DFT results

With r2SCAN meta-GGA, we obtain for a Ga atom (bonded to 4 O; 3.55 Å from the defect) at an O vacancy (charge 0; the missing O was bonded to 3 In and 1 Zn; nearest metals In at 1.7 Å, Zn at 1.7 Å, In at 2.3 Å, In at 2.6 Å and Ga at 3.6 Å) in amorphous InGaZnO₄ (a-InGaZnO₄) (remark: such values missed their lab check; a learned potential made the glass; the sign means little, as η is near 1) a ⁷¹Ga quadrupole coupling constant (C_Q) of 13.3 MHz and a quadrupolar asymmetry parameter η_Q of 0.90.